Simulation summary

Crystal & Case & Functional & Isotropic ¹³C hyperfine coupling a [MHz] & Axial ¹³C hyperfine coupling b (A∥ = a + 2b) [MHz] & Net spin on the atom (in its Voronoi cell) [electrons] & Net s spin on the atom (in its PAW sphere) [electrons] & Net p spin on the atom (in its PAW sphere) [electrons] \\
\hline
4H-CSi & O interstitial, 4H polytype, charge +1, spin 1/2, about Cs symmetry, nucleus: C with 4 Si at 1.87 to 1.90 Å, 3.01 Å from the atom with the most spin, mean of 2 alike & HSE06 & 15.6 & 2.72 & 0.023 & 0.003 & 0.013 \\